According to DFT (PBEsol), tetragonal FeCo5Zn2 (space group I4/mmm) has a DOS near EF (about ±0.2 eV) of 0.817 states/eV per atom, a spin polarisation in the vicinity of the Fermi level of -52.56 %, a largest on-site spin moment of 2.582 Bohr magnetons, a MCA energy (positive for easy-axis anisotropy) of 0.024 meV per atom, a uniaxial magnetocrystalline anisotropy constant Ku (positive for easy axis) of 0.351 MJ/m³ and an orbital moment of the most magnetic element of 0.048 Bohr magnetons.

According to HSE06+D3, monoclinic C10H8N6 (space group P2_1) (under 1.5 GPa) has a calculated energy gap of 4.9 eV.

At the MACE-MPA-0 (machine-learned potential) level, CoNiAl4O8 (space group F-43m) (remark: not the ground state) shows a longitudinal sound velocity vl (polycrystalline) of 8.198 km s⁻¹, a polycrystalline transverse sound velocity of 4.162 km s⁻¹ and a Debye temperature ΘD from the average sound velocity of 649.0 K.

At the HSE06@PBE level, orthorhombic Ta3N5 (space group Cmcm) (+1.5% uniaxial deformation along [100]) shows a calculated minimum direct energy gap of 2.603 eV.

According to hybrid DFT (HSE06), tetragonal MnFe8Pt3Pd4 (space group P4mm) (lattice fixed to that of MnFe8Co3Pd4) has a DOS near EF (about ±0.4 eV) of 0.341 states/eV per atom, a spin polarisation in the vicinity of the Fermi level of -50.03 % and a largest on-site spin moment of 3.646 Bohr magnetons.

According to MACE-MPA-0 (machine-learned potential), Y4PdAu2Zn (space group R-3m) (on the lattice of Y4PdCu2Zn) has a bulk modulus of 95 GPa.

At the SevenNet-0 (machine-learned potential) level, Zr4Ru2NiGa (space group R-3m) shows an elastic tensor component C44 of 24.74 GPa, an isotropic Poisson ratio (VRH) of 0.419, a longitudinal sound velocity vl (polycrystalline) of 4.555 km s⁻¹, a polycrystalline transverse sound velocity of 1.697 km s⁻¹ and a Debye temperature ΘD from the average sound velocity of 219.4 K.

At the AM05 level, monoclinic FePTe (space group P2_1/c) shows an effective mass of electrons of 1.13 mₑ.

At the DFT (r2SCAN) level, tetragonal RuFeCoGa (space group P-42m) shows a volume per atom of 12 Å³/atom.

According to mBEEF, hexagonal FeCoPt (space group P6_3/mmc) (remark: doubtful: it includes the strain energy of another functional's geometry) has a formation enthalpy of -0.3 eV/atom.

At the hybrid DFT (HSE06) level, tetragonal Ag2Bi2ZrO4Se2 (space group I4/mmm) (under biaxial strain of -0.75% in the (001) plane) shows an onset energy of strong light absorption (abs. coeff. 10/μm) of 2.191 eV, a reflectivity at 589 nm of 34.29 %, a 589 nm refractive index of 3.812, a 193 nm refractive index of 1.830 and a k (193 nm) of 2.015.

According to GFN1-xTB (tight binding), hexagonal SiGe (space group P-6m2) (under biaxial strain of -1.5% in the (10-10) plane) has a minimum optical phonon frequency ω_min at the Γ point (imaginary modes negative) of 46.82 cm⁻¹.